At the r2SCAN+rVV10 level, the ligand transfer F* + SnCl2 → Cl* + SnFCl, which hands Cl to a top Hf atom (originally bonded to 5 F and 3 O) on fluorinated (1̄11) surface of monoclinic HfO₂ with 18.3 F atoms per nm² (1.31 nm² cell) (remark: not checked against measurements; the starting site has a lower form; the surface is metastable, as it has a lower form) shows an adsorption energy before reaction (negative if bound) of -1.15 eV and a reaction energy (from the separated reactants to the separated products, in the surface's lowest form found) of 0.67 eV.